Simulation summary

Hf2TiC3 in P2/m | WC | electronic DOS in a window of about ±0.4 eV centered on the Fermi energy 0.151 states/eV per atom
Cu2CoSe3 in P-6m2 | DFT (PBE) | electronic DOS in a window of about ±0.4 eV centered on the Fermi energy 0.593 states/eV per atom | near-EF spin polarization -31.87 % | max. atomic spin moment ms 1.659 μB
palladium cobalt silicide Pd3Co5Si8 in Cm, monoclinic, +3% uniaxial deformation along [100], cell otherwise fixed | DFT (PBE) | electronic DOS in a window of about ±0.4 eV centered on the Fermi energy 0.345 states/eV per atom | E_strained − E_unstrained 9.441 meV per atom | uniaxial stress σ (positive in tension) 7.619 GPa
intermetallic Au2CuSn3 in C2/m, monoclinic, (100) biaxial strain, ε = -3.6% | DFT (PBEsol) | electronic DOS in a window of about ±0.4 eV centered on the Fermi energy 0.359 states/eV per atom | E_strained − E_unstrained 26.83 meV per atom | mean in-plane normal stress in the tension-positive convention -5.816 GPa
Ga2AlB3N6 in P3m1, trigonal | PBE+D3 | electronic DOS in a window of about ±0.4 eV centered on the Fermi energy 0.258 states/eV per atom
VAsCl in Amm2, orthorhombic | vdW-DF | electronic DOS in a window of about ±0.4 eV centered on the Fermi energy 0.661 states/eV per atom | max. atomic spin moment ms 1.728 μB
WGe2SiO8 in Cmm2, orthorhombic | DFT (r2SCAN) | electronic DOS in a window of about ±0.4 eV centered on the Fermi energy 0.209 states/eV per atom
manganese carbide Mn3C in Pnma, orthorhombic | DFT (r2SCAN) | electronic DOS in a window of about ±0.4 eV centered on the Fermi energy 1.092 states/eV per atom